{"formula": "hydroxylated monoclinic HfO2(-111), with 2.3 terminal OH and 2.3 bridging OH per nm²", "case": "C atom (in C2F3O2; bonded to 2 O and C) of reacted CF3COOH (split into C2F3O2 (on Hf) and H (on O)), coverage 0.76 per nm²", "xc": "r²SCAN on r²SCAN+rVV10 geometries", "remark": "other products may be lower; less sure, as electrons probably drifted into a level that the hole pulls down", "Bader charge on C in the core-hole state, including the charge of the hole [e]": 0.58, "increase in the adsorbate's Bader electron population with the core hole (an overestimate of the charge transfer)": 0.32}
{"formula": "bare NiAl(110)", "case": "C atom (bonded to 3 H and N) of intact adsorbed HNEtMe, coverage 1.08 per nm²", "xc": "r²SCAN on r²SCAN+rVV10 geometries", "remark": "the hole is probably overscreened in this small cell", "Bader charge on C in the core-hole state, including the charge of the hole [e]": -0.82, "increase in the adsorbate's Bader electron population with the core hole (an overestimate of the charge transfer)": 0.33}
{"formula": "bare w-ZnO(10-10)", "case": "C atom (in C3H9Si; bonded to 3 H and Si; one of 3 alike) of the adsorbed product of the step SiMe3(NMe2) → SiMe3* + NMe2*, surface coverage 0.75 nm⁻²", "xc": "r²SCAN on r²SCAN+rVV10 geometries", "remark": "the product may have lower forms", "C Bader charge (ground state) [e]": -0.74, "Bader charge on C in the core-hole state, including the charge of the hole [e]": -1.44, "increase in the adsorbate's Bader electron population with the core hole (an overestimate of the charge transfer)": 0.14, "max–min spread in initial-state C 1s chemical shifts among like atoms [eV]": 0.15}
{"formula": "4H-SiC", "sg": "No. 186", "case": "F_i-B_Si associate, 4H polytype, charge 0, on the Si site with 4 C at 1.89 to 1.90 Å, atom: C with 1 F at 1.49 Å and 3 Si at 1.86 to 1.89 Å, 1.5 Å from the defect", "xc": "DFT (r2SCAN)", "net Bader charge on C in the ground state [e]": -1.52, "Bader charge difference Δq of C (defective minus pristine crystal) [e]": 1.21}
{"formula": "bare TiN(100)", "case": "C atom (in C4H12NSi; bonded to 3 H and N; one of 2 alike) of the adsorbed product of the step SiMe2(NMe2)2 → SiMe2(NMe2)* + NMe2*, coverage 0.86 per nm²", "xc": "r²SCAN on r²SCAN+rVV10 geometries", "remark": "the product may have lower forms", "C Bader charge (ground state) [e]": 0.33}
{"formula": "CuAl2", "sg": "No. 140", "case": "C-N pair (interstitial C and interstitial N), theta phase, 96-site supercell, separated by 3.47 Å with 1 neighboring host atom in common, C and N adjacent to 5 and 4 Al respectively", "xc": "DFT (r2SCAN)", "remark": "leaves out electrons at density maxima between the atoms", "QTAIM atomic charge q(C) [e]": -2.90, "QTAIM atomic charge q(N) [e]": -2.41}
{"formula": "amorphous Al2O3 with 7.2 OH groups/nm²", "case": "C atom (bonded to 2 H and 2 F) of intact adsorbed CH2F2, surface coverage 0.90 nm⁻²", "xc": "r²SCAN on r²SCAN+rVV10 geometries", "remark": "one small patch, and a learned potential made the glass; the surface is metastable, as it has a lower form", "C Bader charge (ground state) [e]": 1.02}
{"formula": "amorphous SiO2 with 2.1 OSiMe3 and 2.1 OH per nm²", "case": "C atom (in C2H4O2; bonded to 3 H and C) of reacted acetic acid (turned into C3H7O2 (with CH3 from the slab, on Si)), surface coverage 0.69 nm⁻²", "xc": "r²SCAN on r²SCAN+rVV10 geometries", "remark": "one small patch, and a learned potential made the glass; the surface is metastable, as it has a lower form; other products may be lower", "C Bader charge (ground state) [e]": 0.10, "Bader charge on C in the core-hole state, including the charge of the hole [e]": -1.09, "increase in the adsorbate's Bader electron population with the core hole (an overestimate of the charge transfer)": 0.21}